DFT results

an O vacancy near the interface of orthorhombic Hf0.5Zr0.5O2(100) on amorphous SiO2, 1.8 Å into the amorphous SiO2 from interface 1, total charge 0, reaction: Si-Si + H2 → Si-H + H-Si by HSE06 + transition-state theory with a kT/h prefactor (remark: one path at one site in one model; may include a change elsewhere in the stack; the products have a lower arrangement; not checked against measurements) -> log10(k_reverse [s⁻¹]) at 125 °C, incl. ZPE -12.1, log10(k_reverse [s⁻¹]) at 400 °C, incl. ZPE -1.6
second intermediate in the aqueous cleavage of the B-N bond of B(OH)2-NHB(NH2)2 (a cluster model of boron nitride) by HF2⁻, 3 further explicit waters, etchant at 1 mol/L, associative path; at this point: adduct by ωB97M-V/SMD//B3LYP-D4 -> Wiberg index of the scissile B–N bond to the leaving group 0.60, IAO atomic charge at the B centre 0.92 e, leaving-nitrogen IAO charge -0.73 e, Wiberg bond order (WBO) of the new boron–fluorine bond 0.64
wet-etch step in which aqueous F⁻ breaks the Ge-N bond of Ge(OH)3-NHGe(OH)3 (a surface cluster model of surface-oxidized germanium nitride), associative pathway, 3 additional explicit waters, etchant concentration 1 mol/L by ωB97M-V/C-PCM//B3LYP-D4 (remark: this method missed its lab check) -> Gibbs energy of activation at 25 °C taken as the largest increase from the reactants or any preceding minimum 48.7 kJ/mol, log10 of the per-bond transition state theory rate in s⁻¹ at 25 °C in 1 M etchant 4.3
wurtzite AlN in which Mg replaces 2.08% of the cations and O replaces 2.08% of the anions, σ = 0, monodomain, single SQS configuration, Al47MgN47O by r2SCAN+rVV10 (remark: not checked against measurements) -> second-order elastic constant C11 401 GPa, second-order elastic constant C12 140 GPa, second-order elastic constant C13 108 GPa, second-order elastic constant C33 375 GPa, second-order elastic constant C44 120 GPa
Si(001) 2×1 surface without co-adsorbates, reaction AsHC(CH3)3* → AsH* + H* + CH2C(CH3)2(g) (β-hydride elimination; the group's β H atom goes to a surface Si atom that is two bonds from its site) at the two atoms of one dimer (Si-AsHC(CH3)3 and Si-H), 2.36 nm² surface cell by rev-vdW-DF2//r2SCAN+rVV10 (remark: not checked against measurements; a bare dimer is flat rather than buckled in some state) -> E_act 1.63 eV, backward barrier from the adsorbed products 0.64 eV
elementary step SiCl3N(C(CH3)(NCH3))(CH3)* → SiCl2N(C(CH3)(NCH3))(CH3)* + Cl* on CoSi(100) with mixed Co/Si termination by r2SCAN+rVV10//rev-vdW-DF2 (remark: the same calculation in rev-vdW-DF2 missed its lab check; DFT didn't follow the whole path; the slab's lower magnetic state isn't used) -> transition-state energy relative to the gas-phase reactant -1.27 eV
the reaction CH3CH2CH2CH* → CH3CH2CH2C* + H* on Ni/Si-terminated NiSi(010) (axes b < a < c) by rev-vdW-DF2 -> TS C···H distance (bond cleavage) 1.73 Å, magnitude of the TS imaginary frequency with the slab atoms held fixed 919 cm⁻¹, net charge on the adsorbate at the saddle point (Bader partitioning) -1.40 e, zero-point energy correction to the forward activation energy -0.13 eV
amorphous SiO2 with 4.1 OH per nm², (cyclopentadienyl)tris(dimethylamido)hafnium adsorbed on a full inhibitor layer of butylphosphonic acid (bound by BuPO3H2 + OH* → PC4H10O3* + H2O; 3.4 per nm²), 1.45 nm² cell by transition-state theory on HSE06-D3(BJ)//r2SCAN+rVV10 (remark: not checked against measurements; one patch of a glass that a learned potential made; the slab has a lower form; with estimated vibrations) -> decadic logarithm of the molecular desorption rate constant in s⁻¹ at 150 °C 11.5, decadic logarithm of the molecular desorption rate constant in s⁻¹ at 250 °C 12.9
Li2AgPb [F-43m], r2SCAN structure by PBEsol + Boltzmann transport with a constant mean free path (remark: not checked against measurements) -> [ρ(B) − ρ(0)]/ρ(0) (orbital, B ⊥ J, mean of three axes, Bλ = 100 T nm) 0.81 %, [ρ(B) − ρ(0)]/ρ(0) (orbital, B ⊥ J, mean of three axes, Bλ = 1000 T nm) 24 %, longitudinal orbital magnetoresistance Δρ/ρ at Bℓ = 100 T nm, averaged over three axes 0.92 %, longitudinal orbital magnetoresistance Δρ/ρ at Bℓ = 1000 T nm, averaged over three axes 20 %
reaction C2H4* → 2 CH2* on Sc/Si-terminated ScSi(010) (axes c < a < b) by harmonic transition-state theory on r2SCAN+rVV10//rev-vdW-DF2 (remark: the same calculation in rev-vdW-DF2 missed its lab check on barriers; the program warned about an electronic state) -> base-10 logarithm of the forward reaction rate constant in s⁻¹ at 200 °C -7.9, base-10 logarithm of the forward reaction rate constant in s⁻¹ at 300 °C -4.2, base-10 logarithm of the forward reaction rate constant in s⁻¹ at 400 °C -1.6, log10 k_b (s⁻¹ per site, unit coverages) at 300 °C 1.5, log10 of the reaction probability per gas-surface collision at 300 °C -11.4
c-Ge (Fd-3m) containing 1.4×10²¹ Tl atoms per cm³ on lattice sites (3.12 at.%), periodic dopants in the neutral charge state, undoped r2SCAN lattice vectors, spin-orbit effects omitted, bottom of the conduction band taken at L by HSE06 on r2SCAN geometries (remark: this method missed its lab check; the band edge that is followed isn't the host's outermost in this method) -> calculated energy gap change of the dopant-free host with an equal number of holes in a homogeneous neutralizing background -0.017 eV
clean (110)-oriented RuAl surface, I atom (bonded to Si, and to 2 Ru and Al of the surface; one of 2 alike) of intact adsorbed SiI4, adsorbed at an areal density of 1.00/nm² by r2SCAN+rVV10 (remark: at best metastable, as a reacted form is lower) -> I–Si bond length 2.83 Å, I–Ru bond length to the surface 2.75 Å, I–Al bond length to the surface 2.84 Å, Δz above the uppermost heavy atom of the adsorbate-free surface 2.3 Å
Ba-I by r2SCAN + Boltzmann transport with electron-phonon scattering (remark: the structure isn't fully relaxed) -> resistivity due to electron-phonon scattering at 295 K 24.5 μΩ cm, phonon-limited electron mean free path at 295 K, calculated as ρλ divided by the phonon-limited resistivity 10.4 nm
Ge(001) 2×1 surface without co-adsorbates, reaction H* + Cl* → HCl(g) (recombinative desorption) at the two atoms of one dimer (Ge-H and Sn-Cl), 2.56 nm² surface cell by r2SCAN+rVV10 (remark: not checked against measurements; the reference surface relaxed to a lower form) -> reaction energy including product desorption 1.79 eV, reaction energy to the adsorbed products, before desorption 1.55 eV, energy required to desorb the gaseous product 0.24 eV
CHCCHCCH(ads) → CHCCHCC(ads) + H(ads) on IrAl(110) with mixed Al/Ir termination by optB88-vdW//rev-vdW-DF2 (remark: not checked against measurements) -> reaction energy at infinite separation of the adsorbed species 0.19 eV
the aqueous cleavage of the Si-O bond of Si(OH)2-O in the ring Si(OH)2O(Si(OH)2O) (a cluster model of strained SiO2) by acid hydrolysis with H3O⁺, 3 further explicit waters, etchant at 1 mol/L, associative path by ωB97M-V/SMD//B3LYP-D4 (remark: this method missed its lab check; the vibrations don't confirm a saddle; probably too high, as the hydronium must stay beside the bond) -> gas-phase electronic energy component of the Gibbs free energy of activation at 25 °C 1.8 kJ/mol, implicit-solvent correction to the activation free energy at 25 °C -24.4 kJ/mol, zero-point energy contribution to the Gibbs free energy of activation at 25 °C 11.0 kJ/mol, thermal enthalpy part of the Gibbs energy barrier at 25 °C -3.3 kJ/mol, contribution of the entropy of activation to ΔG‡ at 25 °C (−TΔS‡) 59.7 kJ/mol